First-principles data

ordered Hf0.5Ti0.5N(010) [Pmmn] (4.4 Å film) was studied in WC (remark: doubtful: it includes the strain energy of another functional's geometry), where its γ_surf equals 1.8 J/m2.

Cu7Al6(10-11) [R-3m] (8.3 Å film) was studied in DFT-PBEsol, where its γ_surf equals 1.4 J/m2.

Within MACE-MPA-0 (machine-learned potential), NpAsTe(100) [P4/nmm] (8.1 Å film) is found to have a γ_surf of 0.8 J/m2.

Sc3Ru2Ir(110) [P4/mmm] (9.0 Å film) was studied in DFT-r2SCAN, where its γ_surf equals 2.1 J/m2.

Within AM05, Mg2Cd3S3Se2(100) [Imm2] (4.2 Å film) is found to have a γ_surf of 0.4 J/m2.

Within optB88-vdW, the (100) surface of alumina (Al2O3) [Cmc21] (9.7 Å film) (remark: doubtful: it includes the strain energy of another functional's geometry) is found to have a γ_surf of 2.2 J/m2. Measurements on Al2O3 (phase not stated) find a mean surface energy of 0.905 J/m² (face).

Within PET-MAD-S 1.6 (machine-learned potential), PtCu3(111) [Pm-3m] (6.4 Å film) is found to have a γ_surf of 1.7 J/m2.

Within HSE12s, ordered Zr0.6Ti0.4N(010) [Immm] (6.7 Å film) (remark: doubtful: it includes the strain energy of another functional's geometry) is found to have a γ_surf of 1.5 J/m2.

Within DFT-HSE06, GaSiO3(10-11) [P-31m] (10.1 Å film) is found to have a γ_surf of 1.2 J/m2.

Within PET-OMat-S (machine-learned potential), HfTa5W6(001) [Immm] (6.8 Å film) is found to have a γ_surf of 2.8 J/m2.

Within r2SCAN+SOC, Ta2Pd4Au3(001) [C2/m] (16.3 Å film) (remark: doubtful: it includes the strain energy of another functional's geometry) is found to have a γ_surf of 1.7 J/m2.

BaSc4Al5(110) [P4/mmm] (9.8 Å film) was studied in PET-MAD-S 1.6 (machine-learned potential), where its γ_surf equals 1.1 J/m2.